Task: estimate the r²SCAN+rVV10 result for C20H14MnO10 (space group P-1, no. 2).
Answer: N_v at 300 K 5.8e+20 cm^-3, splitting between the top valence band and the next same-spin band 0.46 eV and magnitude of the VBM offset between spin channels 2.02 eV

Task: estimate the r²SCAN+U result for BaNiCo2Cl8 (space group P-3).
Answer: N_v at 300 K 6.7e+20 cm^-3, splitting between the top valence band and the next same-spin band 0.00 eV and magnitude of the VBM offset between spin channels 0.17 eV

Task: estimate the r²SCAN+U result for manganese metasilicate garnet.
Answer: N_v at 300 K 6.2e+20 cm^-3, splitting between the top valence band and the next same-spin band 0.00 eV and magnitude of the VBM offset between spin channels 0.65 eV

Task: estimate the DFT (r2SCAN) result for LaCmV2O8 (space group I-4m2, no. 119).
Answer: N_v at 300 K 3.8e+20 cm^-3, splitting between the top valence band and the next same-spin band 0.00 eV and magnitude of the VBM offset between spin channels 0.67 eV

Task: estimate the DFT (r2SCAN) result for PbZnBP2O9 (space group P-1, no. 2).
Answer: N_v at 300 K 2.2e+20 cm^-3, splitting between the top valence band and the next same-spin band 0.01 eV and magnitude of the VBM offset between spin channels 0.06 eV

Q: What does r²SCAN+U give for Yb2Mn2O7 pyrochlore?
A: The N_v at 300 K is 3.4e+20 cm^-3, the splitting between the top valence band and the next same-spin band is 0.00 eV and the magnitude of the VBM offset between spin channels is 0.33 eV.

Task: estimate the r²SCAN+U result for Ca2MnIrO6 (space group P2_1/m, no. 11).
Answer: N_v at 300 K 1e+20 cm^-3, splitting between the top valence band and the next same-spin band 0.00 eV and magnitude of the VBM offset between spin channels 0.31 eV

Task: estimate the DFT (r2SCAN) result for copper oxychloride (space group C2/m, no. 12).
Answer: N_v at 300 K 7.1e+19 cm^-3, splitting between the top valence band and the next same-spin band 0.61 eV and magnitude of the VBM offset between spin channels 0.34 eV

Task: estimate the r²SCAN+U result for NiFe5O8 (space group C2/m, no. 12).
Answer: N_v at 300 K 6.8e+19 cm^-3, splitting between the top valence band and the next same-spin band 2.06 eV and magnitude of the VBM offset between spin channels 0.99 eV

Q: What does r²SCAN+U give for NbVMoO6 (space group C2/c, no. 15)?
A: The N_v at 300 K is 1.5e+20 cm^-3, the splitting between the top valence band and the next same-spin band is 0.06 eV and the magnitude of the VBM offset between spin channels is 2.04 eV.

Task: estimate the DFT (r2SCAN) result for EuCm(PO4)2 (space group I-4m2, no. 119).
Answer: N_v at 300 K 1.1e+21 cm^-3, splitting between the top valence band and the next same-spin band 0.00 eV and magnitude of the VBM offset between spin channels 0.50 eV

Task: estimate the DFT (r2SCAN) result for Ra2AmTaO6 (space group I4/m).
Answer: N_v at 300 K 2.6e+20 cm^-3, splitting between the top valence band and the next same-spin band 0.00 eV and magnitude of the VBM offset between spin channels 2.40 eV

Q: What does DFT (r2SCAN) give for Ba7Ta3O15 (space group P1, no. 1)?
A: The N_v at 300 K is 7.5e+20 cm^-3, the splitting between the top valence band and the next same-spin band is 0.00 eV and the magnitude of the VBM offset between spin channels is 0.01 eV.

Q: What does r²SCAN+U give for Li2MgMnF6 (space group R3)?
A: The N_v at 300 K is 2.9e+21 cm^-3, the splitting between the top valence band and the next same-spin band is 0.00 eV and the magnitude of the VBM offset between spin channels is 2.90 eV.

Q: What does r²SCAN+U give for Ni3Ti3Te2O16 (space group Cm)?
A: The N_v at 300 K is 2.2e+20 cm^-3, the splitting between the top valence band and the next same-spin band is 0.24 eV and the magnitude of the VBM offset between spin channels is 0.54 eV.

Task: estimate the r²SCAN+rVV10 result for CsNp2Cl6 (space group C2/m, no. 12).
Answer: N_v at 300 K 1.6e+20 cm^-3 and splitting between the top valence band and the next same-spin band 0.85 eV